Calculated properties

compound  symmetry  case  theory  remark  result
InAs (F-43m) with Be on 6.25% of the In sites (1.1×10²¹ cm⁻³)  -  periodic array of neutral dopants, at the undoped r2SCAN+rVV10 lattice, no spin-orbit coupling  LAK on r²SCAN geometries  not checked against measurements  Fermi level penetration into the valence band (rigid bands of the pure host, same hole density) 0.273 eV; electronic density of states at E_F from the undoped band structure, held rigid with the same number of valence band holes 6.5e+21 per eV per cm³
native oxide of molybdenum, modeled as amorphous MoO₃ with 4.1 OH per nm²  -  reaction [C2H3O2]* + Hf(NMe2)4 → NMe2* + [C2H3O2]Hf(NMe2)3* (Hf(NMe2)4 = tetrakis(dimethylamido)hafnium) at a full inhibitor layer of acetic acid (bound by AcOH + OH* → C2H3O2* + H2O; 4.1 per nm²), less one molecule per cell,, lateral cell area: 1.46 nm²  rev-vdW-DF2//r²SCAN+rVV10  not checked against measurements; a structure isn't fully relaxed; from a constrained structure, not a true saddle; one patch of a glass that a learned potential made; the reference layer relaxed to a lower form  E_TS − E(separated reactants) -1.12 eV
amorphous InGaO_x (In/Ga = 1/1)  -  In atom (with a share of the trapped electrons; neighbours O at 2.14, 2.17, 2.20 and 2.32 Å; nearest metal In at 3.04 Å; 5.16 Å from the defect) at interstitial H (charge -1; as a hydroxyl; nearest metals In at 2.4 Å, Ga at 2.5 Å, In at 2.5 Å, In at 2.7 Å and Ga at 3.0 Å)  r²SCAN ΔSCF  not checked against measurements; a learned potential made the glass; metals trap two of the electrons, and in HSE06 such forms are almost never as stable as charge +1; includes a lasting rearrangement of the glass; without the cell's charged background, about 0.2 eV higher per unit of positive charge  In 3d BE shift vs. mean In BE of the defect-free film -0.59 eV
gas-phase reaction Al(CH3CH(CH2)CH3)2(Me-amd) → Al(CH3CH(CH2)CH3)(Me-amd) + CH3CH(CH2)CH3  -  Me-amd: N,N'-dimethylacetamidinate  rev-vdW-DF2//PBE0-D3(BJ)  not checked against measurements  reaction enthalpy at 298 K 316.6 kJ mol⁻¹
gas-phase dissociation IrCp(cod)⁻ → Ir(cod) + Cp⁻  -  cod: 1,5-cyclooctadiene  ωB97M-V//ωB97X-D3(BJ)  not checked against measurements; the ion is at best metastable  energy of dissociation at 0 K 2.53 eV
α-cristobalite SiO₂(101) surface with 4.9 single silanol groups per nm²  -  C atom (in C2H8NOSi; bonded to 3 H and N; one of 2 alike) of the adsorbed product of the step O-SiH(NMe2)2* + H2O → O-SiH(NMe2)(OH)* + HNMe2 (earlier: SiH(NMe2)3 binds at O-H and loses NMe2 as HNMe2), adsorbate coverage of 0.61 per nm²  PBEsol ΔSCF on r²SCAN+rVV10 geometries  its lab check passed, but had no case like this; the product may have lower forms  BE(C 1s) relative to E_vac of the surface prior to adsorption (single-line experimental calibration) 291.24 eV
Ti-substituted ZrO₂ (monoclinic, P21/c) with a Ti cation fraction of 6.25%  -  in-plane lattice fixed to the polar phase's (001) plane at 0% biaxial strain, most stable orientation of this phase, one Zr₃₀Ti₂O₆₄ special quasirandom structure  DFT (r2SCAN)  not checked against measurements  smallest pseudocubic lattice constant 5.053 Å; length of the middle pseudocubic axis 5.286 Å; longest pseudocubic lattice constant 5.288 Å
wurtzite GaN with Ca on 25% of the cation sites and Sn on 25% of the cation sites  -  stress-free, one quasi-random Ga24Ca12Sn12N48 cell  r²SCAN+rVV10  not checked against measurements; the gap is narrow, which makes responses unsure  open-circuit longitudinal sound velocity along the c axis 6.50 km s⁻¹
the gas-phase dissociative ionization e⁻ + P(tBu) → P⁺ + tBu + 2 e⁻  -  -  ωB97M-V//ωB97X-D3(BJ)  not checked against measurements  thermodynamic energy threshold E_thr at 0 K 12.68 eV
NH₂NH adsorbate on the Ru(0001) slab with a pre-existing adlayer of 1.3 Cp rings/nm²  -  simulation cell of 1.59 nm² in the surface plane  r²SCAN+rVV10//rev-vdW-DF2  the same calculation in rev-vdW-DF2 missed its lab check on clean surfaces  formation energy referenced to gas-phase NH₃ and H₂ 0.31 eV
clean Si(001)-(2×1)  -  reaction Si2H6(g) → Si2H5* + H* (dissociative adsorption; Si2H5 goes to the Ga atom and H to the Si atom) at the two atoms of one dimer (bare Si and bare Ga), 2.36 nm² slab cell  HSE06-D3(BJ)//r²SCAN+rVV10  r2SCAN+rVV10 missed its lab check on barriers; its electronic state is in doubt; one fragment hasn't reached its own site  E_a (relative to the adsorbed state) 0.50 eV; saddle-point energy relative to the separated reactants -0.23 eV; effective energy barrier (largest climb from any state to any later state on the path) 0.50 eV
hydroxylated m-HfO₂(1̄11) slab with 2.3 singly coordinated and 2.3 bridge-bonded OH groups per nm² of surface  -  surface O atom (bonded to 2 H and Hf; donating an H bond to O; 0.2 Å above the adsorbate-free surface's top heavy atom) beside intact adsorbed (3-aminopropyl)triethoxysilane, adsorbate coverage of 0.76 per nm²  PBEsol ΔSCF on r²SCAN+rVV10 geometries  its lab check passed, but had no case like this; partly dissociated, with a bond stretched by over 18%; a bond of the surface opens  BE(O 1s) relative to E_vac of the surface prior to adsorption (single-line experimental calibration) 538.82 eV; ΔBE(O 1s) vs. the substrate peak 3.47 eV
Li interstitial inside the layer of free-standing monolayer 2H-MoTe₂  -  -  hybrid DFT (HSE06)  -  stable charge state at midgap Fermi level 0.00 e; highest accessible stable charge state q 0.00 e; most negative thermodynamically stable charge -1 e
gas-phase dissociation tBuNH2⁺ → NHtBu + H⁺  -  parent molecule: tert-butylamine  ωB97M-V//ωB97X-D3(BJ)  not checked against measurements  energy of dissociation at 0 K 9.18 eV
amorphous phase of In-Ga-Zn-O with 4:2:3 cation stoichiometry  -  O atom (bonded to 3 In and 1 Zn; 2.80 Å from the defect) at an O vacancy holding one H (charge +1; as H on metal; the missing O was bonded to 1 In, 1 Ga and 1 Zn; nearest metals Ga at 1.9 Å, Zn at 2.3 Å, In at 2.6 Å, Zn at 3.0 Å and In at 3.5 Å)  LAK on r²SCAN geometries  such values missed their lab check; a learned potential made the glass  ¹⁷O quadrupolar coupling constant C_Q -2.19 MHz
gas-phase reaction Ti(NMe2)3(OMe) → Ti(NMe2)2(OMe) + NMe2  -  -  CCSD(T)//PBE0-D3(BJ)  not checked against measurements  DH_298 (bond dissociation enthalpy) 338.6 kJ mol⁻¹
reaction CF3C(O)2CHC(CF3)O* → hfac* + O* on Rh(211)  -  hfac: hexafluoroacetylacetonate  optB88-vdW//rev-vdW-DF2  not checked against measurements  energy change of the surface reaction, each species adsorbed on its own -0.87 eV
reaction 3 IrCl(CO)3(g) + 13 SiH2I2(g) → Ir3Si5(s) + 13/2 SiI4(g) + 3/2 SiCl2(g) + 9 CO(g) + 13 H2(g)  -  -  ωB97M(2) with measured sublimation enthalpies and rev-vdW-DF2's formation energy of the solid  the same calculation in ωB97M-V missed its lab check  enthalpy change of the reaction at 298 K -0.26 eV
gas-phase reaction Al(N(CH3)2)2(acac) → Al(N(CH3)2)2 + acac  -  acac: acetylacetonate  a collision-limit estimate on PBE0-D3(BJ) with Lindemann falloff  not checked against measurements  upper bound on the rate constant as log10(k/s⁻¹), 300 °C, 100 Pa N₂ -28.4
low-density amorphous InGaZnO₄ (5.53 g/cm³)  -  O atom (bonded to 1 In, 1 Ga and 2 Zn; 3.19 Å from the defect) at an O vacancy (charge 0; the missing O was bonded to 2 In and 1 Ga; nearest metals Ga at 1.8 Å, In at 1.8 Å, In at 2.7 Å, Ga at 2.9 Å and Zn at 3.3 Å)  DFT (r2SCAN)  such values missed their lab check; a learned potential made the glass  ¹⁷O quadrupolar coupling constant C_Q -4.16 MHz; asymmetry parameter of the nuclear quadrupole interaction 0.43
aluminum antimonide (AlSb)  #216  90° partial dislocation of Shockley type, Burgers vector 1/6⟨112⟩, line along ⟨110⟩, glide plane (111), core structure: glide set, with the single-period reconstruction, dipole array with cores 21 Å apart  HSE06 on r²SCAN geometries  this method missed its lab check; the cell has little or no gap, so it may not be converged; an electronic state is unsure  topmost filled level over both cores, measured from the top of the bulk valence band, at a bulk gap of 1.79 eV 0.34 eV; energy of the lowest empty state with respect to the top of the bulk valence band, taken over both cores, at a bulk energy gap of 1.79 eV 0.45 eV
amorphous phase of In-Ga-Zn-O with 1:3:2 cation stoichiometry  -  In atom (bonded to 6 O; 3.89 Å from the defect) at an O vacancy (charge 0; the missing O was bonded to 1 Ga and 3 Zn; nearest metals Zn at 1.4 Å, Ga at 1.6 Å, Zn at 2.0 Å, Zn at 2.0 Å and Ga at 3.1 Å)  DFT (r2SCAN)  not checked against measurements; a learned potential made the glass; with the core hole its sign may differ  initial-state chemical shift of the In 1s binding energy from its mean in the defect-free film -0.19 eV; change in the atom's initial-state In 1s binding energy on introducing the defect 0.12 eV
atomic F adsorbed on bare Pt(111)  -  coverage 0.94 per nm²  RPBE  -  shortest F_ads–Pt_surf bond distance 1.99 Å
an extra Co atom in amorphous Al2O3  -  mean over cells' lowest sites  PBEsol on r²SCAN geometries  not checked against measurements; a learned potential made the glass  (+2/+1) defect level above the top of the valence band 1.95 eV
Rh(CH3CH(CH2)CH3)(CO)2 adsorbed on Al/Rh-terminated RhAl(110)  -  -  optB88-vdW//rev-vdW-DF2  the same calculation in rev-vdW-DF2 missed its lab check  formation energy (reference phases: Rh(s), CH₄(g), H₂O(g), H₂(g)) 4.52 eV
wurtzite zinc oxide  -  (Hᵢ–Cu_Zn) defect complex, charge +1, Cs symmetry, local vibrational mode: the highest of 4, mainly a stretch of O-H  RPBE at r²SCAN's lattice  -  harmonic wavenumber ν̃ 3458 cm^-1
short-circuited Al(111)/wurtzite Al₀.₆₇Sc₀.₃₃N(0001)/Al(111) capacitor  -  8 cation planes thick, ordered alloy with zigzag chains of the rarer cation, fcc Al strained to fit the film, abrupt single-domain model, with 1/3 N added for each outermost cation at its top interface, at the top electrode  PBEsol on r²SCAN+rVV10 geometries  the same calculation in r2SCAN+rVV10 missed its lab check; an electrode reconstructed; includes any change in the interface's bonding  change in electron Schottky barrier height on polarization reversal (P away from minus toward the electrode) -0.02 eV
adlayer of CH on the Si termination of NbSi₂(101̄2)  -  simulation cell of 1.53 nm² in the surface plane  rev-vdW-DF2  not checked against measurements; the surface itself rearranges; at best metastable in rev-vdW-DF2; a forced packing, past saturation  adsorbate formation energy averaged over the layer, 11.7 nm⁻², with chemical potentials set by CH₄(g) and H₂(g) 1.69 eV
the gas-phase dissociative ionization e⁻ + RhOCl2 → RhOCl + Cl⁺ + 2 e⁻  -  -  B2GP-PLYP-D3(BJ)//ωB97X-D3(BJ)  not checked against measurements  thermodynamic energy threshold E_thr at 0 K 15.86 eV
ordered Hf₀.₅Zr₀.₅O₂  #2  C_O center, ordered alloy, 2i site coordinated by 1 Hf, 2 Zr and 1 O, mean distance 2.20 Å  hybrid DFT (HSE06)  -  nearest-neighbor C-Zr distance (charge state -1) 2.10 Å; C off-site displacement, q = -1 0.24 Å; nearest-neighbor C-Zr distance (charge state -2) 2.02 Å; C off-site displacement, q = -2 0.26 Å
the gas-phase ion-pair formation e⁻ + InH3(py) → InH2(py)⁺ + H⁻ + e⁻  -  py: pyridine  PBE0-D3(BJ)//ωB97X-D3(BJ)  not checked against measurements  thermodynamic energy threshold E_thr at 0 K 7.63 eV
hafnium silicate (HfSiO₄)  #141  C_Si center, atoms exchanged with reservoirs of the pure elements  hybrid DFT (HSE06)  not checked against measurements  midgap formation energy 6.12 eV; most stable charge state with the Fermi level at midgap 0.00 e; defect formation energy of the 0 charge state for E_F at the valence band edge 6.12 eV; defect formation energy of the -2 charge state for E_F at the valence band edge 17.34 eV